{"compound": "tetragonal copper(I) sulfide", "system": "-1% uniaxial strain along [110]", "method": "PBEsol", "remark": "doubtful", "hole effective mass (harmonic mean over directions) [m_e]": 0.944, "observed": "unstrained Cu2S (γ): hole mass 1.7 m_e (300 K)"}
{"compound": "Ga2AlAs3", "space_group": "Imm2", "system": "+3% uniaxial strain along [010], other dimensions held", "method": "PET-OMAD-S (machine-learned potential)", "lowest zone-centre optic mode frequency (negative when imaginary) [1/cm]": 74.56}
{"compound": "ordered W0.5Mo0.5O3", "space_group": "P21", "system": "+1% uniaxial strain along [100]", "method": "PBEsol", "a [Å]": 3.939, "lattice constant b [Å]": 7.578, "unit-cell parameter c [Å]": 7.391, "density [g/cm^3]": 5.656, "mean nearest-neighbor separation [Å]": 1.789, "minimum first-shell distance around O [Å]": 1.731}
{"compound": "MoAl2", "space_group": "I41/amd", "system": "at 4 GPa", "method": "SCAN", "electronic DOS in a window of about ±0.4 eV centered on the Fermi energy [states/eV per atom]": 0.660}
{"compound": "ordered W0.75Mo0.25Se1.5Te0.5", "space_group": "Pmm2", "method": "PBE+D3(BJ)", "a [Å]": 3.337, "lattice constant b [Å]": 13.11, "unit-cell parameter c [Å]": 5.764, "density [g/cm^3]": 9.069, "mean nearest-neighbor separation [Å]": 2.565}
{"compound": "Pt4Pd3NiSi8", "space_group": "Pm", "system": "+3% biaxial strain in the (001) plane, other dimensions held", "method": "PBEsol", "remark": "doubtful", "elastic strain energy [meV/atom]": 30.66}
{"compound": "ordered K0.5Na0.5GaO2", "space_group": "P-1", "method": "SevenNet-0 (machine-learned potential)", "bulk elastic modulus [GPa]": 113}
{"compound": "Hf2SnSe6", "space_group": "P-3m1", "method": "HSE06@PBE", "theoretical E_g (direct) [eV]": 1.663}